Simulation summary

LaBi3In4O12 [Pm]
functional: r2SCAN0
remark: doubtful: it includes the strain energy of another functional's geometry
ΔH_mix relative to BiInO3 (Pnma) and LaInO3 (Pnma): 3.169 meV/atom

La3BiIn4O12 [Pm]
functional: LAK
remark: doubtful: it includes the strain energy of another functional's geometry
ΔH_mix relative to BiInO3 (Pnma) and LaInO3 (Pnma): 1.974 meV/atom